First-principles data

CrB-type BV(100) slab (Cmcm, #63), 6.0-Å-thick slab | PBEsol | surface energy 4.78 J/m²
Co3Mo(100) slab (Pmmn, #59), 4.0-Å-thick slab | r²SCAN (remark: doubtful) | surface energy 2.56 J/m²
AgAs2(001) slab (P21/c, #14), 7.7-Å-thick slab | r²SCAN | surface energy 0.82 J/m²
YSeF (P4/nmm), (101) surface, 10.1 Å film | PBEsol | surface energy 0.90 J/m²
LaYBC2 (I4mm), (100) surface, 11.2 Å film | HSE06 (remark: doubtful: it includes the strain energy of another functional's geometry) | surface energy 1.39 J/m²
IrNaS2(10-10) slab (P-3m1, #164), 12.6-Å-thick slab | HSE06 | surface energy 0.93 J/m²
Mo4Nb(010) slab (Fmmm, #69), 6.7-Å-thick slab | PET-MAD-S 1.6 (machine-learned potential) | surface energy 2.83 J/m²
Al2GaGeLa2(11-20) slab (P-6m2, #187), 8.6-Å-thick slab | r²SCAN | surface energy 1.24 J/m²
ScSeS (C2/m), (001) surface, 15.1 Å film | r²SCAN | surface energy 0.37 J/m²
Ga2Ni2Sr(100) slab (P4/nmm, #129), 4.2-Å-thick slab | OFR2 (remark: doubtful: it includes the strain energy of another functional's geometry) | surface energy 0.98 J/m²
Al4GaPt(110) slab (I41/amd, #141), 8.4-Å-thick slab | r²SCAN | surface energy 1.35 J/m²
AgAuMgTi(110) slab (F-43m, #216), 4.6-Å-thick slab | GAM (remark: doubtful: it includes the strain energy of another functional's geometry) | surface energy 1.20 J/m²
MgRu2Ge2 (I4/mmm), (100) surface, 6.3 Å film | r²SCAN | surface energy 1.80 J/m²
GeNiRuSi(001) slab (P21, #4), 13.9-Å-thick slab | r²SCAN | surface energy 1.85 J/m²
CaGa2PtRh(100) slab (P4/nmm, #129), 8.5-Å-thick slab | r2SCAN+rVV10 (remark: doubtful: it includes the strain energy of another functional's geometry) | surface energy 1.50 J/m²
ScTiAg4 (P4/mmm), (110) surface, 9.7 Å film | HSE12 (remark: doubtful: it includes the strain energy of another functional's geometry) | surface energy 1.12 J/m²
MoV11(001) slab (Immm, #71), 6.3-Å-thick slab | vdW-DF3-opt2 (remark: doubtful: it includes the strain energy of another functional's geometry) | surface energy 2.83 J/m²
GeLaNRu2(100) slab (Cmcm, #63), 3.9-Å-thick slab | r²SCAN | surface energy 1.56 J/m²
CoNi3Cu3 (R3m), (11-20) surface, 3.7 Å film | EAM (force field) | surface energy 1.97 J/m²
BeS2Zn(010) slab (Cm, #8), 9.0-Å-thick slab | HSE06 | surface energy 0.49 J/m²
Ba2MgSr(110) slab (P4/mmm, #123), 18.3-Å-thick slab | r²SCAN | surface energy 0.38 J/m²
N4Ti3V2(001) slab (C2/m, #12), 12.4-Å-thick slab | LDA (remark: doubtful: it includes the strain energy of another functional's geometry) | surface energy 2.79 J/m²
Hf6In2N(0001) slab (P-3m1, #164), 15.3-Å-thick slab | PBEsol | surface energy 1.89 J/m²
zinc-blende ClLi(110) slab, 3.8-Å-thick slab | LAK (remark: doubtful: it includes the strain energy of another functional's geometry) | surface energy 0.30 J/m²
AlTiSiN (P63mc), (11-20) surface, 4.2 Å film | HSE06 (remark: doubtful: it includes the strain energy of another functional's geometry) | surface energy 0.82 J/m²
Hf2Zr7(10-10) slab (P-62m, #189), 22.4-Å-thick slab | HSE06 (remark: doubtful: it includes the strain energy of another functional's geometry) | surface energy 1.88 J/m²
Al4Pt2Rh(10-11) slab (R-3m, #166), 10.8-Å-thick slab | r²SCAN | surface energy 1.82 J/m²
SiN2 (Pa-3), (110) surface, 7.9 Å film | PBEsol | surface energy 4.67 J/m²
Hf2RuPdBi2 (I-42d), (010) surface, 6.8 Å film | PET-OMat-S (machine-learned potential) | surface energy 1.18 J/m²
Ag4Al7(001) slab (C2/m, #12), 13.1-Å-thick slab | PBEsol | surface energy 1.17 J/m²
trirutile O6Ta2Zn(001) slab, 4.6-Å-thick slab | r²SCAN | surface energy 2.88 J/m²
Al2LaY4(10-11) slab (R-3m, #166), 4.5-Å-thick slab | HSE06 (remark: doubtful: it includes the strain energy of another functional's geometry) | surface energy 1.29 J/m²